DFT results

| Compound | Space group | System | Functional | Result |
|---|---|---|---|---|
| Hf2InB2 (110) surface | #65 | 6.1-Å-thick slab | DFT (r2SCAN) | workfunction 3.65 eV |
| Hf2Zn2Ga (100) surface | #127 | 9.6-Å-thick slab | DFT (PBEsol) | electronic density of states near the Fermi level (within about 0.2 eV) 0.609 states/eV per atom |